DFT results

Calculations on gallium niobate (GaNbO₄) (I4̄) with LDA+U (remark: doubtful) yield an effective mass of electrons of 3.19 m_0.
With r2SCAN+D3(BJ), we obtain for KGe₂H₃O₅ (P1) (remark: doubtful) an effective mass of electrons of 0.53 m_0.
With r2SCAN, we obtain for Cs2RbNa3As2 (R-3m) an effective mass of electrons of 0.16 m_0.
Calculations on Al2Sn2Si2O11 (P-1) with HSE06+D3(BJ) yield an effective mass of electrons of 0.51 m_0.
With SCAN, we obtain for GaB₂N₂P (I4̄m2) (remark: doubtful) an effective mass of electrons of 0.47 m_0.
Calculations on CsGeO6I (P312) with PBEsol yield an effective mass of electrons of 0.61 m_0.
With PBEsol, we obtain for SrMgO₂ (P4/nmm) an effective mass of electrons of 0.55 m_0.
Calculations on BaCaBeN2 (Cmcm) with MVS (remark: doubtful) yield an effective mass of electrons of 0.89 m_0.
Calculations on MgOCl (C2/m) with r2SCAN+rVV10 (remark: doubtful) yield an effective mass of electrons of 0.77 m_0.
Calculations on TiSnPtS₆ (P3m1) with mBEEF yield an effective mass of electrons of 1.01 m_0.
With LDA+U, we obtain for Cd₂Be₄S₅Se (R3m) an effective mass of electrons of 0.34 m_0.
With r2SCAN+rVV10, we obtain for Sb2ScAlO6 (R3m) an effective mass of electrons of 0.50 m_0.
With LAK, we obtain for CsIn₄Cl₅ (I4/m) an effective mass of electrons of 0.64 m_0.
Calculations on CsKNb₂O₆ (R3m) with r2SCAN+D3(BJ)-ATM yield an effective mass of electrons of 1.37 m_0.
Calculations on Sr5MgSe4S2 (C2/m) with r2SCAN (remark: doubtful) yield an effective mass of electrons of 0.41 m_0.
Calculations on ZnInAlSeTe₃ (P1) with PBEsol (remark: doubtful) yield an effective mass of electrons of 0.13 m_0.